First-principles data

1. CuAlSi2P4 (#82): r2SCAN+rVV10 formation energy -0.40 eV/atom
2. KPdRhF6 (#99): DFT (r2SCAN) formation energy -1.89 eV/atom
3. TlCuZrS3 (#63): hybrid DFT (HSE06) calculated band gap 1.55 eV
4. Cs5Rb3Ca4Cl16 (#26): r2SCAN+rVV10 volume 33.9 Å³/atom
5. MoP2 (#36): DFT (PBE) formation energy -0.55 eV/atom
6. FeAlBO4 (#62): r2SCAN+U magnetic moment 0.00 μB/atom
7. La2Rh2CdH5 (#127): r2SCAN+D4 density 7.33 g/cm³, energy above competing phases 114 meV/atom, states at Fermi level 0.29 per eV per atom
8. Cs2HgI4 (#227): r2SCAN+rVV10 magnetic moment 0.00 μB/atom